Calculated properties

YNiAl(10-10) surface (P-62m, No. 189), 12.1 Å film by DFT-PBE → work function φ 3.04 eV